{"formula": "Er2Ni2Ga intermetallic", "sg": "Immm, #71", "xc": "r²SCAN", "imaginary part of the interband dielectric function at 0.5 eV": 58, "imaginary part of the interband dielectric function at 0.75 eV": 40, "imaginary part of the interband dielectric function at 1 eV": 29, "imaginary part of the interband dielectric function at 1.25 eV": 29, "imaginary part of the interband dielectric function at 1.5 eV": 21, "imaginary part of the interband dielectric function at 2 eV": 17}
{"formula": "Ta2Pd9Ga intermetallic", "sg": "P4/mmm, #123", "xc": "r²SCAN", "imaginary part of the interband dielectric function at 0.5 eV": 22, "imaginary part of the interband dielectric function at 0.75 eV": 19, "imaginary part of the interband dielectric function at 1 eV": 29, "imaginary part of the interband dielectric function at 1.25 eV": 30, "imaginary part of the interband dielectric function at 1.5 eV": 35, "imaginary part of the interband dielectric function at 2 eV": 39}
{"formula": "AcAuZn", "sg": "P63/mmc", "xc": "r²SCAN", "imaginary part of the interband dielectric function at 0.5 eV": 57, "imaginary part of the interband dielectric function at 0.75 eV": 49, "imaginary part of the interband dielectric function at 1 eV": 44, "imaginary part of the interband dielectric function at 1.25 eV": 37, "imaginary part of the interband dielectric function at 1.5 eV": 26, "imaginary part of the interband dielectric function at 2 eV": 9.6}
{"formula": "Ti2RhPd intermetallic", "sg": "I4/mmm, #139", "xc": "r²SCAN", "imaginary part of the interband dielectric function at 3 eV": 17, "imaginary part of the interband dielectric function at 5 eV": 12}